DFT results

[ωB97X-D3(BJ)] gaseous Y(NH2)(NEtMe)2, name: amidobis(ethylmethylamido)yttrium: Y-N distance (center to ligand) = 2.168 Å, smallest N-Y-N angle = 116 degrees, largest N-Y-N angle = 122 degrees